DFT (r2SCAN) gives Ag(S) in trigonal S (space group P3₂21, trigonal) (1 out of 54) a mean dopant-site bond length (CN = 2) of 2.474 angstrom and a volume change per atom of -0.683 %.
DFT (r2SCAN) gives As substituting for Cu in Cu3N (space group Pm-3m) (16.7% As) a mean dopant-site bond length (CN = 2) of 2.485 angstrom and a volume change per atom of 6.024 %.
DFT (r2SCAN) predicts that F(O) in orthorhombic LiH₂OCl (space group Pmma, orthorhombic) (1 out of 8) (remark: doubtful: the cell's symmetry or starting geometry may have kept it from a lower structure) has a mean dopant-site bond length (CN = 2) of 1.405 angstrom and a volume change per atom of 6.673 %.
DFT (r2SCAN) gives F substituting for Cl (2-fold site) in RbCl3 (space group R-3m) (4.17% F) a mean dopant-site bond length (CN = 2) of 2.027 angstrom.